DFT results

Crystal & Symmetry & Case & Method & E$_{vac}$ − E$_{CBM}$ [eV] \\
\hline
GaAlN$_2$(100) surface & Pca2$_1$, orthorhombic & 13.6 Å film & DFT-r2SCAN & 3.21 \\
CsLiI2 & P4/nmm & (001) surface, 10.5 Å film & DFT-HSE06 & 1.38 \\
MgZnS2 & Pnma & (100) surface, 9.4 Å film & r2SCAN+D3(BJ) & 3.06 \\
Ba$_2$PdPH(010) surface & P2$_1$/m, monoclinic & 6.6 Å film & DFT-r2SCAN & 1.61 \\
Ba$_4$SSe$_3$(11$\bar{2}$0) surface & R$\bar{3}$m, rhombohedral & 6.9 Å film & DFT (LDA) & 2.32 \\
KCd$_2$Zn$_2$As$_3$(11$\bar{2}$0) surface & R$\bar{3}$m, rhombohedral & 8.4 Å film & SG4 & 3.35 \\
silicon phosphide & R$\bar{3}$m, rhombohedral & two-dimensional structure, 2 layers & mTASK & 3.59 \\
Al$_2$TeSe$_4$(101) surface & I4/m, tetragonal & 9.7 Å film & HSEsol & 3.99 \\